Calculated properties

hexagonal Sn$_4$Mn$_6$ScGe$_2$ in P6/mmm, (0001) face by r2SCAN meta-GGA → E$_{vac}$ − E$_F$ 4.60 eV
tetragonal Nb$_4$KO$_6$ in P4/mmm, (001) face by r2SCAN meta-GGA → E$_{vac}$ − E$_F$ 2.05 eV
CaBi2 in Cmcm, (101) surface by r²SCAN+rVV10 → E$_{vac}$ − E$_F$ 3.71 eV
cubic TlEr$_3$N in Pm$\bar{3}$m, (210) face by r2SCAN meta-GGA → E$_{vac}$ − E$_F$ 3.42 eV
monoclinic Au$_3$Ag$_8$ in C2/m, (010) face by r2SCAN meta-GGA → E$_{vac}$ − E$_F$ 4.36 eV
hexagonal Al$_3$Hf$_5$N in P6$_3$/mcm, (10$\bar{1}$0) face by r2SCAN meta-GGA → E$_{vac}$ − E$_F$ 4.64 eV
La3Cu4As4O2 in I4/mmm, (105) surface by r2SCAN meta-GGA → E$_{vac}$ − E$_F$ 3.51 eV
monoclinic Al$_4$GaFe$_7$ in Cm, (010) face by r2SCAN meta-GGA → E$_{vac}$ − E$_F$ 4.48 eV
trigonal Ge$_2$Te$_3$ in P$\bar{3}$1m, (10$\bar{1}$2) face by r²SCAN+D4 → E$_{vac}$ − E$_F$ 4.80 eV
monoclinic PbRhBa in C2/m, (100) face by r²SCAN+rVV10 → E$_{vac}$ − E$_F$ 3.03 eV
orthorhombic SnAg$_6$Mg in Pmm2, (100) face by r2SCAN meta-GGA → E$_{vac}$ − E$_F$ 4.35 eV
MoPt in Pmma, (011) surface by r2SCAN meta-GGA → E$_{vac}$ − E$_F$ 4.80 eV
orthorhombic Zn$_2$PtBa in Cmcm, (001) face by r2SCAN meta-GGA → E$_{vac}$ − E$_F$ 3.42 eV
hexagonal Pt$_2$LaB in P6$_2$22, (11$\bar{2}$0) face by r2SCAN meta-GGA → E$_{vac}$ − E$_F$ 3.20 eV
orthorhombic PbHg$_5$ in Pmmn, (101) face by r²SCAN+rVV10 → E$_{vac}$ − E$_F$ 4.19 eV
monoclinic Ag$_2$TeSe$_2$ in C2/m, (20$\bar{1}$) face by r²SCAN+rVV10 → E$_{vac}$ − E$_F$ 5.12 eV